DFT results

At the HSE06 on r²SCAN geometries level, an O atom (bonded to 2 In and 1 Zn; 3.48 Å from the defect) at interstitial H (charge -1; as a hydroxyl; nearest metals Zn at 2.4 Å, In at 2.5 Å, In at 2.5 Å, In at 2.6 Å and Ga at 2.9 Å) in amorphous InGaZnO4 of low density (5.53 g/cm³) (remark: such values missed their lab check; a learned potential made the glass; it may ionize in a larger cell; metals trap two of the electrons, and in HSE06 such forms are almost never as stable as charge +1) shows a ¹⁷O C_Q of 5.42 MHz.